Computed values

Q: What does r²SCAN give for a dilute solid solution of copper in rock-salt hafnium nitride (remark: it replaces Hf)?
A: The E_sol at the solubility limit is 2.16 eV and the ΔV is -1.2 Å³ per solute atom.

Q: What does PBE0 give for Li_i–N_O in α-quartz silica [P3221] (remark: the host may rearrange around N_O–Li_i(-2); some electrons of N_O–Li_i(-2) may be the host's own)?
A: The (0/-2) charge transition level above the VBM is 8.00 eV.

Q: What does r²SCAN+rVV10 give for AgLaSrSeS2 (011) [Cmcm] (Ag termination above S)?
A: The surface relaxation Δz of the outer Ag atoms (relative to the slab center, outward positive) is 0.01 angstrom.

Task: estimate the r²SCAN result for CaAl2O4 [P63].
Answer: shortest Al–O distance 1.75 angstrom and shortest Ca–O distance 2.28 angstrom